We ran DFT-r2SCAN on Y2Fe3Ir2B4 (Fmmm) and found that its largest local spin moment inside an integration sphere is 2.28 μ_B.
When NiMgFrF₆ (Imma, orthorhombic) is calculated with r²SCAN+U, the largest local spin moment inside an integration sphere is 0.90 μ_B and the energy of the most stable non-altermagnetic spin configuration with respect to the most stable altermagnetic one is -0.7 meV per magnetic atom.